First-principles data

Formula & Case & Theory & Remark & Result \\
\hline
P21/c monoclinic ZrO$_2$ with 12.5% Al and 6.25% Ge cation-site substitution and 3.12% compensating O-site vacancies & stress-free, one quasi-random Zr26Al4Ge2O62 cell & r2SCAN & not checked against measurements & shortest edge length of the pseudo-cubic unit cell 5.115 Å; intermediate pseudocubic lattice constant 5.122 Å; longest pseudocubic axis 5.319 Å \\
W 3-mer on Si(111) with a complete CH$_3$ termination of one CH$_3$ on every top Si atom & unreacted with the surface & r2SCAN+rVV10 & this method missed its lab check; may include a change of the surface itself; rests on an intact structure that is metastable against reacting with the surface; the flat form isn't level & energy of the heaped or upright form less the flat-lying form 0.05 eV \\
gaseous TaOI & name: iodooxotantalum & ωB97M-V//ωB97X-D3(BJ) & - & Ta 6s component of the MO hosting the attached electron after geometry relaxation of the anion 64 %; Ta 5d component of the MO hosting the attached electron after geometry relaxation of the anion 22 %; excess-electron orbital weight outside the occupied free-atom shells (relaxed anion) 8 %; root-mean-square (RMS) radius of the orbital occupied by the extra electron in the geometry-optimized anion 2.1 Å \\
gas-phase dissociative ionization e⁻ + TaMeCl → TaMe⁺ + Cl + 2 e⁻ & - & PBE0-D3(BJ)//ωB97X-D3(BJ) & not checked against measurements; a ground state's spin is unsure & reaction threshold energy from thermochemistry at 0 K 11.68 eV \\